We ran r2SCAN+rVV10 on the (110) surface of Ba2PdAg (space group Fm-3m) and found that its surface energy per unit area is 0.61 J/m^2.